Ir4Mn [I4/m, no. 87] / r2SCAN meta-GGA / current spin polarization P (majority minus minority) 0.00 % / minimum plasma frequency over all directions 3.70 eV / largest plasma energy ħω_p along any direction 4.12 eV / ρλ 11.6 10⁻¹⁶ Ω m² / (ρλ)_min (best transport axis) 9.7 10⁻¹⁶ Ω m² / product of bulk resistivity and mean free path along the least favourable axis 12.8 10⁻¹⁶ Ω m²
Y2Rh2Al [Immm] / r2SCAN meta-GGA / current spin polarization P (majority minus minority) 0.00 % / minimum plasma frequency over all directions 2.47 eV / largest plasma energy ħω_p along any direction 5.05 eV / ρλ 18.8 10⁻¹⁶ Ω m² / (ρλ)_min (best transport axis) 11.3 10⁻¹⁶ Ω m² / product of bulk resistivity and mean free path along the least favourable axis 32.8 10⁻¹⁶ Ω m²
GdCo2Si2 [I4/mmm] / r2SCAN meta-GGA / current spin polarization P (majority minus minority) 0.00 % / minimum plasma frequency over all directions 3.10 eV / largest plasma energy ħω_p along any direction 3.17 eV / ρλ 20.1 10⁻¹⁶ Ω m² / (ρλ)_min (best transport axis) 19.2 10⁻¹⁶ Ω m² / product of bulk resistivity and mean free path along the least favourable axis 22.4 10⁻¹⁶ Ω m²
RhMnGe [Pnma, no. 62] / r2SCAN meta-GGA / current spin polarization P (majority minus minority) 53 % / minimum plasma frequency over all directions 3.06 eV / largest plasma energy ħω_p along any direction 3.09 eV / ρλ 25.9 10⁻¹⁶ Ω m² / (ρλ)_min (best transport axis) 25.0 10⁻¹⁶ Ω m² / product of bulk resistivity and mean free path along the least favourable axis 27.7 10⁻¹⁶ Ω m²
Ir2Ti [I4_1/amd, no. 141] / r2SCAN meta-GGA / current spin polarization P (majority minus minority) 0.00 % / minimum plasma frequency over all directions 2.82 eV / largest plasma energy ħω_p along any direction 5.31 eV / ρλ 10.8 10⁻¹⁶ Ω m² / (ρλ)_min (best transport axis) 8.2 10⁻¹⁶ Ω m² / product of bulk resistivity and mean free path along the least favourable axis 29.4 10⁻¹⁶ Ω m²
Al4Ni15V [R-3m, no. 166] / r2SCAN meta-GGA / current spin polarization P (majority minus minority) 5 % / minimum plasma frequency over all directions 2.22 eV / largest plasma energy ħω_p along any direction 2.64 eV / ρλ 19.4 10⁻¹⁶ Ω m² / (ρλ)_min (best transport axis) 17.4 10⁻¹⁶ Ω m² / product of bulk resistivity and mean free path along the least favourable axis 25.1 10⁻¹⁶ Ω m²
Ni5Si3 [P63/mcm] / r2SCAN meta-GGA / current spin polarization P (majority minus minority) 0.00 % / minimum plasma frequency over all directions 3.13 eV / largest plasma energy ħω_p along any direction 4.36 eV / ρλ 16.7 10⁻¹⁶ Ω m² / (ρλ)_min (best transport axis) 11.3 10⁻¹⁶ Ω m² / product of bulk resistivity and mean free path along the least favourable axis 22.0 10⁻¹⁶ Ω m²
ZnNi4La2Ge3 [P-4m2, no. 115] / r2SCAN meta-GGA / current spin polarization P (majority minus minority) 0.00 % / minimum plasma frequency over all directions 2.97 eV / largest plasma energy ħω_p along any direction 4.13 eV / ρλ 14.9 10⁻¹⁶ Ω m² / (ρλ)_min (best transport axis) 12.4 10⁻¹⁶ Ω m² / product of bulk resistivity and mean free path along the least favourable axis 25.5 10⁻¹⁶ Ω m²
Al4Gd [Imma, no. 74] / r2SCAN meta-GGA / current spin polarization P (majority minus minority) 0.00 % / minimum plasma frequency over all directions 2.43 eV / largest plasma energy ħω_p along any direction 4.45 eV / ρλ 29.4 10⁻¹⁶ Ω m² / (ρλ)_min (best transport axis) 17.8 10⁻¹⁶ Ω m² / product of bulk resistivity and mean free path along the least favourable axis 47.1 10⁻¹⁶ Ω m²
Al3Mn [I4/mmm, no. 139] / r2SCAN meta-GGA / current spin polarization P (majority minus minority) 0.00 % / minimum plasma frequency over all directions 3.40 eV / largest plasma energy ħω_p along any direction 4.26 eV / ρλ 15.5 10⁻¹⁶ Ω m² / (ρλ)_min (best transport axis) 13.8 10⁻¹⁶ Ω m² / product of bulk resistivity and mean free path along the least favourable axis 20.6 10⁻¹⁶ Ω m²
SnIrZr [P-62m, no. 189] / r2SCAN meta-GGA / current spin polarization P (majority minus minority) 0.00 % / minimum plasma frequency over all directions 0.81 eV / largest plasma energy ħω_p along any direction 4.75 eV / ρλ 39.9 10⁻¹⁶ Ω m² / (ρλ)_min (best transport axis) 14.3 10⁻¹⁶ Ω m² / product of bulk resistivity and mean free path along the least favourable axis 381.8 10⁻¹⁶ Ω m²
Lu2Ni3Si [P63/mmc] / r2SCAN meta-GGA / current spin polarization P (majority minus minority) 0.00 % / minimum plasma frequency over all directions 2.29 eV / largest plasma energy ħω_p along any direction 4.16 eV / ρλ 21.5 10⁻¹⁶ Ω m² / (ρλ)_min (best transport axis) 13.8 10⁻¹⁶ Ω m² / product of bulk resistivity and mean free path along the least favourable axis 29.8 10⁻¹⁶ Ω m²